Y4Co4Ga (C2/m) | r2SCAN | compression modulus: 79 GPa
NdY3Mo8O30 (P1) | HSE06 (remark: 4f moments left out) | net magnetization: 0.00 μ_B/atom